[r2SCAN] tetragonal Cu2InMnSe4 [I-42m, tetragonal]: shear modulus = 16.4 GPa, modulus of elasticity = 45.2 GPa, lateral contraction ratio ν = 0.38, ρ_calc = 5.44 g/cm^3, bulk modulus = 60.9 GPa, universal elastic anisotropy index = 1.1
[r2SCAN] monoclinic Ga6NbSc5 [C2/m, monoclinic]: shear modulus = 47.8 GPa, modulus of elasticity = 122 GPa, lateral contraction ratio ν = 0.28, ρ_calc = 5.63 g/cm^3, bulk modulus = 90.7 GPa, universal elastic anisotropy index = 1.5
[r²SCAN+U] trigonal Fe2MoO9Sr3 [P-3m1, trigonal]: shear modulus = 86.8 GPa, modulus of elasticity = 221 GPa, lateral contraction ratio ν = 0.27, ρ_calc = 5.54 g/cm^3, bulk modulus = 160 GPa, universal elastic anisotropy index = 0.07
[r2SCAN] Ni2AuSn [Fm-3m]: shear modulus = 28.8 GPa, modulus of elasticity = 81.8 GPa, lateral contraction ratio ν = 0.42, ρ_calc = 12.5 g/cm^3, bulk modulus = 167 GPa, universal elastic anisotropy index = 12